Simulation summary

We ran r2SCAN+rVV10 on ZrSiO4(110) (I41/amd)/SrZrO3(100) (Pm-3m) and found that its work of separation per unit area is 1.24 J/m^2, its minimum distance across the interface d_min is 2.07 angstrom and its interface dipole (ID) is 2.05 eV.

When a film of SrS(100) (Fm-3m) on Te(10-10) (P3121) is calculated with r2SCAN+rVV10 with HSE06 band edges, the valence band step from Te to SrS is -0.851 eV and the conduction band step from Te to SrS is 2.15 eV.

When a film of CuAlSe2(110) (I-42d) on CuGaS2(110) (I-42d) is calculated with r2SCAN+rVV10 with HSE06 band edges, the valence band step from CuGaS2 to CuAlSe2 is 0.139 eV and the conduction band step from CuGaS2 to CuAlSe2 is 0.265 eV.

When YP(100) (Fm-3m)/InN(10-10) (P63mc) is calculated with r2SCAN+rVV10 (remark: this method failed a lab check: work of separation), the work of separation per unit area is 1.25 J/m^2.

When a film of HfZrO4(001) (P21) [ferroelectric hafnia (100)] on SrSi6N8(010) (Imm2) is calculated with r2SCAN+rVV10 with HSE06 band edges, the valence band step from SrSi6N8 to HfZrO4 is -2.03 eV and the conduction band step from SrSi6N8 to HfZrO4 is -0.756 eV.

We ran r2SCAN+rVV10 on NaF(100) (Fm-3m)/SrO(100) (Fm-3m) and found that its work of separation per unit area is 0.329 J/m^2, its minimum distance across the interface d_min is 2.50 angstrom and its interface dipole (ID) is -0.358 eV.

We ran r2SCAN+rVV10 with HSE06 band edges on a film of SrCl2(111) (Fm-3m) on ScAlN2(010) (Pmc21) [wurtzite (10-10)], fit 3 and found that its valence band step from ScAlN2 to SrCl2 is -1.99 eV and its conduction band step from ScAlN2 to SrCl2 is 0.447 eV.

When Pt(111) (Fm-3m)/Pd(111) (Fm-3m), fit 2 is calculated with r2SCAN+rVV10, the work of separation per unit area is 3.67 J/m^2, the minimum distance across the interface d_min is 2.55 angstrom and the work function difference (Pt minus Pd) is 0.552 eV.

When Fm-3m BaF2(110) on I-42m Cu2CdGeTe4(110) is calculated with r2SCAN+rVV10 with HSE06 band edges, the valence band step from Cu2CdGeTe4 to BaF2 is -4.45 eV and the conduction band step from Cu2CdGeTe4 to BaF2 is 3.86 eV.

We ran r2SCAN+rVV10 on HfS2(0001) (P-3m1)/Si3N4(0001) (P63/m) and found that its work of separation per unit area is 1.24 J/m^2, its minimum distance across the interface d_min is 2.10 angstrom and its interface dipole (ID) is -0.411 eV.

We ran r2SCAN+rVV10 on P4/nmm LaOCl(001) on P-43m Cu3TaSe4(100) and found that its minimum distance across the interface d_min is 2.35 angstrom.

When Imm2 Cu2SnTe3(010) on P42/nmc ZrO2(001), fit 3 is calculated with r2SCAN+rVV10 (remark: this method failed a lab check: work of separation), the work of separation per unit area is 0.274 J/m^2.

When Ti14Sn2O3 (C2/m) is calculated with r2SCAN, the total magnetic moment per atom is 0.00 μB/atom.

We ran r2SCAN+rVV10 with HSE06 band edges on a Zr(0001)/Sr-terminated SrZrO3(101) (orthorhombic perovskite structure) stack and found that its barrier height ΦBn is 0.824 eV.

When amorphous Be2La2O5 in contact with GaN is calculated with r2SCAN with hybrid band edges (remark: a learned potential made the glass), the valence band offset (barrier for holes) is 0.887 eV.

When NdMnAsO (P4/nmm) is calculated with r2SCAN (remark: 4f moments left out), the total magnetic moment per atom is 0.00 μB/atom.